DFT results

Crystal  System  Method  Remark  Result
pair of neutral Ar and Sr atoms in vacuum  b = 0 trajectory on the lowest electronic state found, as a function of relative translational energy  scalar-relativistic ωB97M-V  not checked against measurements  r_min at 1000 eV 0.544 Å; r_min at 3000 eV 0.3702 Å
CH2OH adsorbed on the (111) facet of CoSi2 with Si as the terminating layer  -  optB88-vdW//rev-vdW-DF2  the same calculation in rev-vdW-DF2 missed its lab check  reaction energy to form it from the gases CH4, H2O and H2 1.10 eV
RuF adsorbed on the (100) facet of RuAl with Al as the terminating layer  -  r2SCAN+rVV10//rev-vdW-DF2  the same calculation in rev-vdW-DF2 missed its lab check; some starts fell apart, so it may be short-lived  energy of formation from Ru(s), HF(g) and H2(g) 0.52 eV
amorphous phase of In-Ga-Zn-O with 5:1:6 cation stoichiometry  In atom (with a share of the trapped electrons; neighbours O at 2.06, 2.25 and 2.33 Å; nearest metal In at 2.88 Å; 3.65 Å from the defect) at interstitial H (charge -1; as a hydroxyl; nearest metals Zn at 2.4 Å, Zn at 2.5 Å, In at 2.7 Å, Zn at 2.9 Å and Zn at 3.3 Å)  HSE06 on r2SCAN geometries  such values missed their lab check, which had only other elements; a learned potential made the glass; it may ionize in a larger cell; metals trap two of the electrons, and in HSE06 such forms are almost never as stable as charge +1  ¹¹⁵In quadrupolar coupling constant C_Q -361 MHz; asymmetry parameter of the nuclear quadrupole interaction 0.30